| Compound | Symmetry | Case | Functional | Remark | ω_max(Γ) [1/cm] |
|---|---|---|---|---|---|
| inverse spinel magnesium orthostannate | Imma | - | DFT (PBEsol) | without LO-TO splitting | 633 |
| gold silicide AuSi | Immm | on the lattice of CuSi | MACE-MPA-0 (machine-learned potential) | without LO-TO splitting | 598 |
| RhSn2 | I4/mcm | +2% biaxial strain in the (001) plane | DFT (PBEsol) | without LO-TO splitting | 235 |
| CuBS₂ | I4̄2d | +2.25% biaxial strain in the (100) plane | DFT (PBEsol) | without LO-TO splitting | 639 |
| Mg2PtO4 | Cmmm | - | DFT (r2SCAN) | without LO-TO splitting | 597 |
| cubic titanium(IV) carbide | - | +0.75% uniaxial strain along [001] | hybrid DFT (HSE06) | without LO-TO splitting | 532 |
| cesium thallium fluoride Cs₄TlF₅ | I4 | - | r2SCAN+D4 | without LO-TO splitting | 224 |
| gallium aluminum telluride Ga₂AlTe₃ | C2/m | - | PET-OMat-S+D3(BJ) (machine-learned potential) | without LO-TO splitting | 371 |